Within optB88-vdW on rev-vdW-DF2 geometries, an ordered monolayer of the carboxylic acid C12H25NO2 (R-COOH → RCOO* + ½ H2, R = 11-aminoundecyl) on unmodified copper (111) (4.55 molecules per nm², 1 per cell) (remark: this kind of calculation missed its lab check; such changes were mostly too negative; noisy by about 0.05 eV) is found to have a change in work function on coating of -1.90 eV.